DFT results

| formula | case | method | remark | length of the shortest adsorbate-to-surface C-Ta bond [Å] |
|---|---|---|---|---|
| thiophene adsorbed on bare θ-TaN(0001), ending in Ta | coverage 1.12 per nm², intact | vdW-DF2 | the surface is metastable, as it has a lower form; at best metastable, as a reacted form is lower in r2SCAN+rVV10 | 2.18 |